When HfTa2NbO8 (space group Imm2) (uniaxial [010] strain of -3%) is calculated with GGA-PBEsol, the density of states N(E) averaged over approximately E_F ± 0.4 eV is 0.386 states/eV per atom, the energy relative to the unstrained structure is 12.67 meV atom⁻¹ and the stress along the uniaxial loading direction (positive for tension) is -11.20 GPa. When Ti4CN (space group I-4m2) (+1% biaxial strain in the (001) plane, other dimensions held) is calculated with GGA-PBEsol, the computed energy band gap is 0.0 eV. When LiTlCl3 (space group Fm-3m) is calculated with r²SCAN, the ΔH_f is -1.1 eV/atom. When Ga2AlBN4 (space group Pm) (fixed In2AlBN4 cell) is calculated with r²SCAN, the average nearest-neighbor distance ⟨d_NN⟩ is 1.839 Å and the average distance from the Ga site to its 4 nearest neighbors is 2.048 Å. When Cs4WTeO6 (space group P3) is calculated with HSE06@PBE, the computed direct band gap is 3.418 eV. When Sn2SeCTe5 (space group P3m1) is calculated with optB88-vdW (remark: doubtful: it includes the strain energy of another functional's geometry), the ΔH_f is 0.4 eV/atom. When ordered TiSe1.25Te0.75 (space group Pm) (fixed Mo4Se5Te3 cell) is calculated with optB88-vdW, the computed energy band gap is 0.0 eV. When Mg6SeTe5 (space group Cmmm) (+2.4% (001) biaxial strain) is calculated with PBEsol+D3(BJ), the volume per atom is 25 A^3/atom. We ran GGA-PBE on HfTi2Nb3C5N (space group Cm) and found that its computed energy band gap is 0.0 eV. When MnTe (space group P63/mmc) (+3.6% (0001) biaxial strain) is calculated with PBEsol+SOC, the magnetic moment is 0.0 μB per atom. When Nb2ZrMoO8 (space group Pmm2) (+1.5% uniaxial strain along [010]) is calculated with r2SCAN+rVV10, the magnetic moment is 0.0 μB per atom. We ran HSEsol on KSnI2Br (space group Amm2) and found that its computed energy band gap is 0.9 eV. We ran GGA-PBE on KCrAs2S7 (space group C2) (+2.4% biaxial (001) strain at constant perpendicular cell length) and found that its magnetic moment is 0.3 μB per atom. When In2Au2O3S3 (space group C2) (-1% (100) biaxial strain) is calculated with GGA-PBEsol, the lattice parameter a is 13.17 Å, the lattice constant b is 3.999 Å, the lattice parameter c is 8.268 Å, the ρ is 7.343 g/cm3, the average nearest-neighbor distance ⟨d_NN⟩ is 2.082 Å and the d_min(O–first shell) is 2.062 Å. We ran SCAN on ordered AlIn0.5Ga0.5O3 (space group R3) (+2% (0001) biaxial strain) (remark: doubtful) and found that its harmonic average of the effective mass of holes over crystal directions is 1.892 m0. We ran r²SCAN on WO2 (space group Pa-3) and found that its bulk modulus K is 324 GPa.